Computed values

| Crystal | Symmetry | Theory | Result |
|---|---|---|---|
| RbSbCl6 | C2/c | r2SCAN+rVV10 | 4p orbital population per Rb atom (occupied states) 6.0; Rb 4p-band center vs. VBM (occupied states) -8.45 eV; 5s orbital population per Sb atom (occupied states) 1.3; Sb 5s-band center vs. VBM (occupied states) -10.02 eV; 5p orbital population per Sb atom (occupied states) 2.2; 3p orbital population per Cl atom (occupied states) 5.4 |
| Pd8InSi2 | C2/m | r2SCAN | 4d orbital population per Pd atom (occupied states) 9.3; palladium 4d band centre (filled states only, Fermi level at zero) -3.06 eV; 5s orbital population per In atom (occupied states) 1.2; indium 5s band centre (filled states only, Fermi level at zero) -6.18 eV; 5p orbital population per In atom (occupied states) 2.0; indium 5p band centre (filled states only, Fermi level at zero) -3.39 eV |
| CsBaHgF6 | Imma | r2SCAN | 2p orbital population per F atom (occupied states) 5.7; F 2p-band center vs. VBM (occupied states) -1.82 eV |
| GaTiV2O6 | R3 | r2SCAN+U | 3d orbital population per V atom (occupied states) 3.2; V 3d-band center vs. VBM (occupied states) -2.15 eV; 2p orbital population per O atom (occupied states) 5.0; O 2p-band center vs. VBM (occupied states) -5.14 eV |
| PrCuGa3 | I4mm | r2SCAN | 5d orbital population per Pr atom (occupied states) 2.3; praseodymium 5d band centre (filled states only, Fermi level at zero) -2.37 eV; 3d orbital population per Cu atom (occupied states) 9.7; copper 3d band centre (filled states only, Fermi level at zero) -3.62 eV; 4s orbital population per Ga atom (occupied states) 1.1; gallium 4s band centre (filled states only, Fermi level at zero) -6.55 eV |
| Rb2Tl3NpO6 | C2/m | r2SCAN | 4p orbital population per Rb atom (occupied states) 5.9; Rb 4p-band center vs. VBM (occupied states) -9.97 eV; 6s orbital population per Tl atom (occupied states) 1.7; Tl 6s-band center vs. VBM (occupied states) -3.73 eV; 6p orbital population per Tl atom (occupied states) 0.7; Tl 6p-band center vs. VBM (occupied states) -2.51 eV |
| Ag2ScZr2S6 | P-31m | r2SCAN | 4d orbital population per Ag atom (occupied states) 9.8; silver 4d band centre (filled states only, Fermi level at zero) -4.62 eV; 3d orbital population per Sc atom (occupied states) 1.7; 4d orbital population per Zr atom (occupied states) 2.7; 3p orbital population per S atom (occupied states) 4.7; sulfur 3p band centre (filled states only, Fermi level at zero) -4.28 eV |
| Nd4GaSbS9 | Aea2 | r2SCAN | 5p orbital population per Sb atom (occupied states) 2.4; 3p orbital population per S atom (occupied states) 4.7; S 3p-band center vs. VBM (occupied states) -1.83 eV |
| Sr3SnBr4F4 | P4mm | r2SCAN | 5s orbital population per Sn atom (occupied states) 1.9; Sn 5s-band center vs. VBM (occupied states) -4.27 eV; 5p orbital population per Sn atom (occupied states) 0.9; Sn 5p-band center vs. VBM (occupied states) -3.51 eV; 4p orbital population per Br atom (occupied states) 5.7; Br 4p-band center vs. VBM (occupied states) -1.63 eV |
| MgMnCr2Se6 | R3 | r2SCAN | 3d orbital population per Mn atom (occupied states) 5.3; manganese 3d band centre (filled states only, Fermi level at zero) -3.79 eV; 3d orbital population per Cr atom (occupied states) 4.7; chromium 3d band centre (filled states only, Fermi level at zero) -2.56 eV; 4p orbital population per Se atom (occupied states) 4.7; selenium 4p band centre (filled states only, Fermi level at zero) -3.10 eV |
| La3AuS6 | P-1 | r2SCAN+rVV10 | 5d orbital population per La atom (occupied states) 1.7; 4f orbital population per La atom (occupied states) 0.2; La 4f-band center vs. VBM (occupied states) -1.06 eV; 5d orbital population per Au atom (occupied states) 9.3; Au 5d-band center vs. VBM (occupied states) -4.42 eV; 3p orbital population per S atom (occupied states) 4.7 |
| Ti9O2N4 | P-3c1 | r2SCAN | 3d orbital population per Ti atom (occupied states) 2.7; titanium 3d band centre (filled states only, Fermi level at zero) -2.44 eV; 2p orbital population per O atom (occupied states) 4.9; oxygen 2p band centre (filled states only, Fermi level at zero) -7.44 eV; 2p orbital population per N atom (occupied states) 4.1; nitrogen 2p band centre (filled states only, Fermi level at zero) -5.37 eV |
| Ta6W5Fe | Immm | r2SCAN | 5d orbital population per Ta atom (occupied states) 4.0; tantalum 5d band centre (filled states only, Fermi level at zero) -2.28 eV; 5d orbital population per W atom (occupied states) 5.0; tungsten 5d band centre (filled states only, Fermi level at zero) -2.14 eV; 3d orbital population per Fe atom (occupied states) 6.8; iron 3d band centre (filled states only, Fermi level at zero) -1.93 eV |
| PtSeS | C2/m | r2SCAN+rVV10 | 5d orbital population per Pt atom (occupied states) 8.3; Pt 5d-band center vs. VBM (occupied states) -4.02 eV; 4p orbital population per Se atom (occupied states) 4.3; Se 4p-band center vs. VBM (occupied states) -3.22 eV; 3p orbital population per S atom (occupied states) 4.4; S 3p-band center vs. VBM (occupied states) -3.52 eV |
| CrMnRuGe | F-43m | r2SCAN | 4s orbital population per Ge atom (occupied states) 1.4; germanium 4s band centre (filled states only, Fermi level at zero) -9.90 eV; 4p orbital population per Ge atom (occupied states) 3.1; germanium 4p band centre (filled states only, Fermi level at zero) -4.36 eV |
| Ag6InSb | Pmm2 | r2SCAN | 5s orbital population per Sb atom (occupied states) 1.8; antimony 5s band centre (filled states only, Fermi level at zero) -9.48 eV; 5p orbital population per Sb atom (occupied states) 3.9; antimony 5p band centre (filled states only, Fermi level at zero) -3.56 eV |
| Y3ZnGa12 | P4/mmm | r2SCAN | 4d orbital population per Y atom (occupied states) 2.4; yttrium 4d band centre (filled states only, Fermi level at zero) -2.70 eV; 3d orbital population per Zn atom (occupied states) 9.9; zinc 3d band centre (filled states only, Fermi level at zero) -7.99 eV; 4s orbital population per Ga atom (occupied states) 1.1; gallium 4s band centre (filled states only, Fermi level at zero) -6.01 eV |
| Na2ZnF5 | Immm | r2SCAN | 3d orbital population per Zn atom (occupied states) 9.7; zinc 3d band centre (filled states only, Fermi level at zero) -4.70 eV; 2p orbital population per F atom (occupied states) 5.7; fluorine 2p band centre (filled states only, Fermi level at zero) -2.02 eV |
| La3Au2Sn4 | C2/m | r2SCAN | 5s orbital population per Sn atom (occupied states) 1.4; tin 5s band centre (filled states only, Fermi level at zero) -7.64 eV; 5p orbital population per Sn atom (occupied states) 2.9; tin 5p band centre (filled states only, Fermi level at zero) -2.56 eV |
| C14H6CrO6S | P-1 | r2SCAN+rVV10 | 2p orbital population per O atom (occupied states) 4.3; O 2p-band center vs. VBM (occupied states) -6.47 eV; 3p orbital population per S atom (occupied states) 4.1; S 3p-band center vs. VBM (occupied states) -2.86 eV |
| Ti2MoGe2 | P4/mbm | r2SCAN | 4p orbital population per Ge atom (occupied states) 3.0; germanium 4p band centre (filled states only, Fermi level at zero) -3.79 eV |
| RaPb2AtF5 | P4/nmm | r2SCAN | 2p orbital population per F atom (occupied states) 5.7; F 2p-band center vs. VBM (occupied states) -3.98 eV |
| Ti8VGe2 | C2/m | r2SCAN | 4p orbital population per Ge atom (occupied states) 3.3; germanium 4p band centre (filled states only, Fermi level at zero) -3.01 eV |
| CaPd3In5 | Cmcm | r2SCAN | 4d orbital population per Pd atom (occupied states) 9.4; palladium 4d band centre (filled states only, Fermi level at zero) -3.19 eV; 5s orbital population per In atom (occupied states) 1.1; indium 5s band centre (filled states only, Fermi level at zero) -5.85 eV; 5p orbital population per In atom (occupied states) 2.1; indium 5p band centre (filled states only, Fermi level at zero) -3.22 eV |